First-principles data

Within DFT-HSE06, Al2AsP (P3m1, No. 156) is found to have a calculated VBM–CBM gap of 2.41 eV.

Within HSE06@PBE, Al2SeS (P3m1, No. 156) (+1.5% (0001) biaxial strain) is found to have a calculated VBM–CBM gap of 1.87 eV.